Formula, Symmetry, Case, Functional, Result
tetragonal ordered Zr0.5Ti0.5NiCuAl(100) slab, No. 115, TiNiCuAl termination above ZrNiCuAl, r2SCAN, work function 4.33 eV
c-In2O3(201) slab, -, "a half-occupied layer of O termination above O (out of InO2), In, InO (out of InO2), a half-occupied layer of O and O", r2SCAN, filled surface states above valence top 0.44 eV; tensile surface stress averaged over directions -0.1 N/m